Simulation summary

r2SCAN meta-GGA gives Ta8W2Ru in C2/m a compression modulus of 233 GPa.